Calculated properties

| Formula | Space group | System | Functional | Remark | Result |
|---|---|---|---|---|---|
| structurally amorphous Ta72Si18C10 | - | quenched from the melt | DFT-PBEsol | a learned potential made the glass | shortest distance from C to the nearest C 2.55 Å; shortest distance from C to the nearest Si 2.88 Å; shortest distance from C to the nearest Ta 2.05 Å; shortest distance from Si to the nearest Si 2.40 Å; shortest distance from Si to the nearest Ta 2.45 Å; shortest distance from Ta to the nearest Ta 2.45 Å |
| titanium aluminide | P4/mmm, No. 123 | randomly distributed C interstitials, 5.9 defects per 100 lattice sites | DFT-PBEsol | - | shortest distance from C to the nearest C 2.92 Å; shortest distance from C to the nearest Al 2.00 Å; shortest distance from C to the nearest Ti 2.03 Å; shortest distance from Al to the nearest Al 2.76 Å; shortest distance from Al to the nearest Ti 2.70 Å; shortest distance from Ti to the nearest Ti 2.75 Å |